{"formula": "reconstruction of clean monoclinic HfO2(001) in which 2 F were then put in place of O at 0.9 per nm²", "case": "recoil ejection of Hf from the surface, kick along the outward normal to the Hf atom, which has 5 Hf-O and 1 Hf-F bonds to the surface and lies 1.20 Å below the highest atom, 1.06 nm² cell at 0 K, one trajectory after a recoil of 18.36 eV, the departing fragment being the kicked atoms with any ligands that hung on them, less any that have broken away", "xc": "r²SCAN molecular dynamics", "force pulling the departing fragment back (at 13.32 fs) [eV/Å]": 5.24, "force pulling the departing fragment back (at 24.37 fs) [eV/Å]": 5.64, "force pulling the departing fragment back (at 38.99 fs) [eV/Å]": 4.69, "force pulling the departing fragment back (at 52.48 fs) [eV/Å]": 2.77, "force pulling the departing fragment back (at 70.02 fs) [eV/Å]": 5.97, "force pulling the departing fragment back (at 89.62 fs) [eV/Å]": 3.85}
{"formula": "initially bare Al(111), then modified (added O: 7.3 per nm²)", "case": "recoil ejection of AlO from the surface, kick along the outward normal to the group AlO as a whole with ligands that it shared with its neighbours, which has 8 Al-Al, 1 Al-O and 2 O-Al bonds to the surface and whose Al lies 0.70 Å below the highest atom, 0.83 nm² cell at 0 K, one trajectory after a recoil of 11.66 eV, the departing fragment being the kicked atoms with any ligands that hung on them, less any that have broken away", "xc": "r²SCAN molecular dynamics", "force pulling the departing fragment back (at 72.67 fs) [eV/Å]": 3.01, "force pulling the departing fragment back (at 96.2 fs) [eV/Å]": -1.20, "force pulling the departing fragment back (at 123.93 fs) [eV/Å]": 1.56, "force pulling the departing fragment back (at 159.97 fs) [eV/Å]": 2.41}
{"formula": "F-modified Si(100) (16.9 F atoms/nm² added to the clean p(2×2) buckled-dimer surface)", "case": "recoil ejection of F from the surface, kick along the outward normal to the F atom, which has 1 F-Si bond to the surface and is outermost, 1.18 nm² cell at 0 K, one trajectory after a recoil of 4.419 eV, the departing fragment being the kicked atoms with any ligands that hung on them, less any that have broken away", "xc": "r²SCAN molecular dynamics", "remark": "may be off, as the trajectory didn't conserve energy well", "force pulling the departing fragment back (at 241.64 fs) [eV/Å]": 3.25, "force pulling the departing fragment back (at 287.51 fs) [eV/Å]": 3.58}